Computed values

[r2SCAN ΔSCF on r2SCAN+rVV10 geometries] silanol-terminated SiO2 (α-cristobalite, (101) face) with 4.9 single ≡Si–OH sites per nm², Sb atom (in ClSb; bonded to Cl, and to O of the surface) of the adsorbed product of the step O-SbCl2* + H → O-SbCl* + HCl (earlier: SbCl3 binds at O-H and loses Cl as HCl), coverage 0.61 × 10¹⁴ cm⁻² (remark: its lab check passed, but had no case like this; its calibration, in a metal, may not carry over; the product may have lower forms; less sure, as electrons probably drifted into a level that the hole pulls down; about the mean of a spin-split line): core-level Sb 3d5/2 binding energy (from the vacuum level of the adsorbate-free surface, calibrated to one measured line) = 536.24 eV